Computed values

* RhPt5 (P4/mmm, #123): r²SCAN formation enthalpy -0.01 eV per atom
* BaV2O6 (P-31m): r2SCAN shifted to the HSE06 gap long-wavelength limit of the optical refractive index n_∞ 2.31, ion-clamped dielectric constant 5.33, refractive index at 589 nm 2.45, long-wavelength Δn 0.135, Δn(589 nm) 0.184, Abbe's number 12